Simulation summary

* MoMnGaC(11-20) surface in P-3m1, 5.9 Å slab: r2SCAN+rVV10 work function Φ 4.1 eV
* Sr2PtSn6(0001) surface in P-3m1, 12.0 Å slab: r2SCAN (remark: doubtful: the cells may differ in a second way, such as a distortion that only some of them made, so their differences needn't come from the stated change) work function Φ 4.3 eV
* LuAu4(110) surface in I4/m, 14.1 Å slab: r2SCAN work function Φ 4.8 eV
* BaSrAu4(11-20) surface in P6/mmm, 9.5 Å slab: PBEsol work function Φ 3.4 eV
* NiBiSe, thin (001)-oriented layer, about 9 Å thick, with arsenic in place of the outermost bismuth: BEEF-vdW work function Φ 4.9 eV
* Zr2WSi2(100) surface in P4/mbm, 10.0 Å slab: r2SCAN+SOC work function Φ 3.9 eV
* Ta3NbMn2, thin (110)-oriented layer, t_film ≈ 9 Å, surface ∥ parent {110}_cubic, outermost Mn → Co: HSE06 work function Φ 4.5 eV
* MoCr in Cmmm, (010) surface, 6.4 Å film: TASK (remark: doubtful) work function Φ 4.2 eV